Computed values

Formula	Space group	Method	Remark	Result	observed
defect chalcopyrite zinc aluminum telluride	-	HSE06	-	electronic dielectric constant 7.18; refraction index 2.68; birefringence 0.010; optical reflectivity at photon energies below Eg 0.208; electronic contribution to the polarizability 34.2 Å³ per formula unit	-
LiCo₂P₃O₁₀	P2₁/m	HSE06	-	electronic dielectric constant 2.83; refraction index 1.68; birefringence 0.017; optical reflectivity at photon energies below Eg 0.065; electronic contribution to the polarizability 15.8 Å³ per formula unit	-
niocalite Ca₇NbSi₄O₁₇F	-	HSE06	-	electronic dielectric constant 2.87; refraction index 1.69; birefringence 0.017; optical reflectivity at photon energies below Eg 0.066; electronic contribution to the polarizability 36.0 Å³ per formula unit	-
SrSn₃S₄	Pm	HSE06	-	electronic dielectric constant 10.4; refraction index 3.23; birefringence 0.354; optical reflectivity at photon energies below Eg 0.278; electronic contribution to the polarizability 36.1 Å³ per formula unit	-
BiScSe₃	R3m	r²SCAN and r²SCAN+rVV10	-	electronic dielectric constant 10.5; ε_ionic 18.2; refraction index 3.24; birefringence 0.562; optical reflectivity at photon energies below Eg 0.279; electronic contribution to the polarizability 24.0 Å³ per formula unit	-
KPb2(CO3)2F	P63/mmc	r²SCAN and r²SCAN+rVV10	-	electronic dielectric constant 3.60; ε_ionic 26.9; refraction index 1.90; birefringence 0.272; optical reflectivity at photon energies below Eg 0.096; electronic contribution to the polarizability 18.3 Å³ per formula unit	-
LaPtCrO₆	P3̄1c	r²SCAN and HSE06	-	electronic dielectric constant 8.87; ε_ionic 19.3; refraction index 2.98; birefringence 1.099; optical reflectivity at photon energies below Eg 0.247; electronic contribution to the polarizability 20.2 Å³ per formula unit	-
SrCaSn₂O₆	Pmn2₁	r2SCAN	-	electronic dielectric constant 3.97; ε_ionic 11.9; refraction index 1.99; birefringence 0.008; optical reflectivity at photon energies below Eg 0.110; electronic contribution to the polarizability 15.2 Å³ per formula unit	-
(NH₄)₂NaRh(NO₂)₆	Fm3̄	r2SCAN	has imaginary modes	electronic dielectric constant 3.00; refraction index 1.73; birefringence 0.000; optical reflectivity at photon energies below Eg 0.072; electronic contribution to the polarizability 27.7 Å³ per formula unit; wavenumber of the highest-lying longitudinal polar phonon 3516 1/cm	refractive index 1.68
Ag₂SO₃ (silver sulphite)	P2₁/c	r2SCAN	-	electronic dielectric constant 4.25; ε_ionic 5.27; refraction index 2.06; birefringence 0.141; optical reflectivity at photon energies below Eg 0.120; electronic contribution to the polarizability 10.9 Å³ per formula unit	-
CaCo₃(CO₃)₄	P1	HSE06	-	electronic dielectric constant 3.03; refraction index 1.74; birefringence 0.204; optical reflectivity at photon energies below Eg 0.073; electronic contribution to the polarizability 19.9 Å³ per formula unit	-
K₂AlF₅·H₂O	Cmcm	HSE06	-	electronic dielectric constant 1.92; refraction index 1.39; birefringence 0.013; optical reflectivity at photon energies below Eg 0.026; electronic contribution to the polarizability 7.61 Å³ per formula unit	-